Computed values

| Crystal | Space group | Method | Enthalpy of formation [eV per atom] |
|---|---|---|---|
| Sn2AuP | R3m | DFT-r2SCAN | 0.02 |